Simulation summary

compound  symmetry  method  remark  result
Al3Pd5(100)  Pbam, No. 55  DFT-r2SCAN  -  surface energy γ 1.68 J/m²
Cu4Pd4Ba5  Pmma, No. 51  r2SCAN+rVV10  -  modulus of rigidity (G) 19 GPa; tensile modulus 51 GPa
CoReSm  Cmcm, No. 63  DFT-r2SCAN  4f moments left out; the magnetic order is undecided  maximum magnetic moment on an individual atom 1.66 μ_B; saturation magnetisation μ_0M_s 0.18 T; absolute value of the spin polarization at EF 2 %; min(E_non-FM) − EFM -22.4 meV per magnetic atom
ordered GaSb0.5As0.5(010)  Pmn21, No. 31  DFT-r2SCAN  -  surface energy γ 0.55 J/m²